HSE06 gives a (11-20)-oriented surface of C2 In1 Nb4 Se1 (space group P-6m2, #187) (film thickness 6.5 Å) a DOS within ~0.2 eV of E_F of 0.493 states/eV per atom. BEEF-vdW gives the (001) surface of ScCu2Si (space group Cmcm) (12.6 Å film) a DOS within ~0.2 eV of E_F of 0.322 states/eV per atom. r2SCAN gives Ba3 Ga2 (space group C2/c, #15) a DOS within ~0.2 eV of E_F of 0.548 states/eV per atom. MS-PBEl gives a (110)-oriented slab of Ir4 Mg1 (~13 Å thick ({210} of the parent cubic lattice), outermost Ir replaced by Pt) a DOS within ~0.2 eV of E_F of 0.973 states/eV per atom. PBEsol gives the (001) surface of ScNbB3 (space group Cmcm) (6.2 Å film) a DOS within ~0.2 eV of E_F of 0.512 states/eV per atom. PBEsol gives Ge1 Mg2 Pt1 Sr1 (space group I4mm, #107) a DOS within ~0.2 eV of E_F of 0.460 states/eV per atom, a modulus of rigidity (Hill average) of 26.91 GPa, a Young's modulus (Voigt–Reuss–Hill average) of 70.43 GPa, a C11 of 95.35 GPa, a C12 of 29.97 GPa and a C13 of 50.82 GPa. HSE06 gives a (0001)-oriented surface of Co (space group P6/mmm, #191) (film thickness 6.4 Å) (remark: doubtful: the run may have ended in a false, metastable or unconverged electronic or spin state) a DOS within ~0.2 eV of E_F of 0.337 states/eV per atom, a spin polarization around the Fermi energy of -3.85 % and a maximum spin magnetic moment on a single atom of 2.222 Bohr magnetons. PBEsol gives a (101) film of Pt4Au (about 10 Å thick ({531} on the underlying cubic axes), with Ni for the outermost Pt) a DOS within ~0.2 eV of E_F of 1.438 states/eV per atom, a spin polarization around the Fermi energy of -22.82 % and a maximum spin magnetic moment on a single atom of 0.833 Bohr magnetons. HSEsol gives a (101)-oriented surface of Al3 Mn1 Rh2 (space group P4/mmm, #123) (film thickness 11.2 Å) a DOS within ~0.2 eV of E_F of 0.261 states/eV per atom, a spin polarization around the Fermi energy of 10.22 % and a maximum spin magnetic moment on a single atom of 3.754 Bohr magnetons. r2SCAN predicts that a (010)-oriented surface of Co2 La6 N1 (space group C2/m, #12) (film thickness 5.7 Å) has a DOS within ~0.2 eV of E_F of 0.975 states/eV per atom. LDA (VWN) predicts that a (110)-oriented surface of Al2 Cu1 Ni1 (space group P4/mmm, #123) (film thickness 6.1 Å) has a DOS within ~0.2 eV of E_F of 0.434 states/eV per atom. r2SCAN predicts that the (100) surface of BaNiGe (space group P4/nmm) (10.3 Å film) has a DOS within ~0.2 eV of E_F of 0.799 states/eV per atom. HSEsol predicts that a (001)-oriented surface of Se4 Ti5 (space group I4/m, #87) (film thickness 6.9 Å) has a DOS within ~0.2 eV of E_F of 0.661 states/eV per atom. PBEsol gives a (100)-oriented surface of In1 Pd7 (space group I4/mmm, #139) (film thickness 5.9 Å) a DOS within ~0.2 eV of E_F of 1.459 states/eV per atom. PBEsol gives Fe1 Rh1 Ta1 Zn1 (space group F-43m, #216) a DOS within ~0.2 eV of E_F of 0.185 states/eV per atom, a mean Fermi speed of 3.052 10⁵ m/s, a modulus of rigidity (Hill average) of 103.2 GPa, a Young's modulus (Voigt–Reuss–Hill average) of 270.9 GPa, a C11 of 343.0 GPa and a C12 of 188.8 GPa. PBEsol gives a (100)-oriented surface of Au1 La8 Zn2 (space group C2/m, #12) (film thickness 9.0 Å) a DOS within ~0.2 eV of E_F of 1.142 states/eV per atom. r2SCAN predicts that a (001)-oriented surface of Mo8 Ta3 W1 (space group Immm, #71) (film thickness 9.5 Å) has a DOS within ~0.2 eV of E_F of 0.818 states/eV per atom. PBEsol predicts that a (100)-oriented surface of La2 Mg1 Y1 (space group I-4m2, #119) (film thickness 7.4 Å) has a DOS within ~0.2 eV of E_F of 1.553 states/eV per atom. HSE06 gives Ag2 Al2 Sr1 (space group P4/nmm, #129) a DOS within ~0.2 eV of E_F of 0.407 states/eV per atom. LDA predicts that Co3 Fe1 Pd2 (space group P3m1, #156) has a DOS within ~0.2 eV of E_F of 1.002 states/eV per atom, a spin polarization around the Fermi energy of -64.23 % and a maximum spin magnetic moment on a single atom of 2.608 Bohr magnetons. r2SCAN predicts that a (110)-oriented surface of CsCl-type BeCu (film thickness 3.8 Å) (remark: doubtful) has a DOS within ~0.2 eV of E_F of 0.421 states/eV per atom. HSE06 gives a (110)-oriented slab of Sb1 Sc1 Se1 (≈11-Å-thick layer with the outermost Sc substituted by In, indices in the ordered crystal's lattice basis) a DOS within ~0.2 eV of E_F of 0.377 states/eV per atom. HISS predicts that a (110)-oriented surface of Cr1 W8 (space group I4/mmm, #139) (film thickness 13.2 Å) has a DOS within ~0.2 eV of E_F of 0.451 states/eV per atom. HISS gives a (100)-oriented surface of Mo4 Nb1 W1 (space group Cmm2, #35) (film thickness 7.9 Å) a DOS within ~0.2 eV of E_F of 0.632 states/eV per atom.